Computed values

| compound | symmetry | system | theory | result |
|---|---|---|---|---|
| PbFCl-type BaFCl(1 0 0) | - | 6.5 Å film | PBEsol | specific surface energy 0.5 J/m^2 |
| Cs2PbBrI3(0 0 1) | Immm, no. 71 | 9.5 Å film | HSE06 | ionisation energy 5.4 eV |